Calculated properties

- AsP3 [R3m, No. 160], under biaxial strain of -2.25% in the (0001) plane: MS-PBEl median optical excitation energy 4.676 eV
- alpha-PbO2-type tin dioxide: SCAN+rVV10 median optical excitation energy 9.468 eV
- CdCa3S4 [Pmmm, No. 47]: EV93 median optical excitation energy 6.276 eV
- InAl5As4P2 [P3m1], at 6 GPa: TM median optical excitation energy 4.682 eV
- CrNa3H6 [C2/m, No. 12], biaxially strained by -1.5% in the (001) plane, cell otherwise fixed: HSE06+BSE median optical excitation energy 6.129 eV
- GeCl3 [R-3, No. 148], P = 3 GPa: r2SCAN+D3(BJ) median optical excitation energy 9.103 eV
- TiPbLa2O6 [R3, No. 146]: LAK median optical excitation energy 6.750 eV
- CdPb3Se4 [Amm2, No. 38], P = 2 GPa: r2SCAN+rVV10 median optical excitation energy 3.066 eV
- reidite (zirconium silicate) [I41/a, No. 88], P = 16 GPa: r²SCAN median optical excitation energy 10.51 eV
- HgAg2GeS2Te2 [Aem2, No. 39]: PBEsol median optical excitation energy 2.467 eV
- TiZr3S6Se2 [R-3m]: r²SCAN median optical excitation energy 2.789 eV
- CdHgTiSe4 [I-4]: r²SCAN median optical excitation energy 3.557 eV
- lead telluride [P63/mmc, No. 194], under uniaxial strain of +2% in the [0001] direction, other dimensions fixed: PBEsol median optical excitation energy 2.165 eV, ΔE vs. the undeformed cell 3.053 meV atom⁻¹, σ (uniaxial, tension positive) 1.472 GPa
- GaSnSiN3 [Cc, No. 9]: HSE06+BSE median optical excitation energy 5.293 eV
- BaTiAs2O8 [C2/m]: r²SCAN median optical excitation energy 8.663 eV
- AgScF4 [P4/mmm]: r²SCAN median optical excitation energy 9.778 eV
- Mg2BeSeTe2 [Imm2, No. 44], under biaxial strain of +1.2% in the (010) plane: r²SCAN median optical excitation energy 5.775 eV, ΔE vs. the undeformed cell 1.984 meV atom⁻¹, mean in-plane stress σ_∥ (positive = tensile) 0.975 GPa
- tin disulfide [P63/mmc, No. 194]: r2SCAN+D3(BJ) median optical excitation energy 5.067 eV
- Mo2CdCaO8 [I-4, No. 82], at the lattice parameters of SrCaMo2O8: r²SCAN median optical excitation energy 7.444 eV
- TiZrBaO5 [C2/c, No. 15], at the lattice parameters of BaZrGeO5: r²SCAN median optical excitation energy 8.286 eV
- aluminum tetraoxycarbide [Cmc21, No. 36], shear strain of +4.5% between the [010] and [100] directions: MGGAC median optical excitation energy 10.37 eV
- CdNa2CsF5 [Immm, No. 71]: PBEsol median optical excitation energy 12.72 eV
- K2NiF4-type ZrBa2O4, uniaxial strain ∥ [001]: +2%: r²SCAN median optical excitation energy 8.751 eV, ΔE vs. the undeformed cell 2.986 meV atom⁻¹, σ (uniaxial, tension positive) 2.986 GPa
- selenium dioxide [P42/mbc, No. 135], uniaxial strain ∥ [100]: -3.6%: r2SCAN+D3(BJ) median optical excitation energy 7.227 eV, ΔE vs. the undeformed cell 1.709 meV atom⁻¹, σ (uniaxial, tension positive) -0.865 GPa